model 2 of an O vacancy with added 2 H near the a-SiO2/a-InGaZnO4 interface (z = 1.3 Å into amorphous InGaZnO4, with z = 0 at interface 2) was studied in DFT-HSE06 (remark: one site in one model; a metastable level; the glass itself may hold the carrier; the passivant doesn't stay bonded at the defect; this method missed its lab check), where its transition level above valence band of amorphous InGaZnO4 (+1/0) equals 2.17 eV.
Within TASK, oxygen vacancy (V_O) close to the interface between amorphous HfO2 and amorphous InGaZnO4 (z = 1.1 Å into amorphous HfO2, with z = 0 at interface 1) (remark: one site in one model; one charge is only metastable; the same calculation in HSE06 missed its lab check) is found to have a transition level above valence band of amorphous InGaZnO4 (+1/0) of 3.41 eV.
C_O near the a-Al2O3/a-InGaZnO4 interface (z = 1.2 Å into amorphous InGaZnO4, with z = 0 at interface 1) was studied in TASK (remark: one site in one model; the glass itself may hold the carrier; includes a wider rearrangement of the stack; the same calculation in HSE06 missed its lab check), where its transition level above valence band of amorphous InGaZnO4 (+4/0) equals 2.23 eV.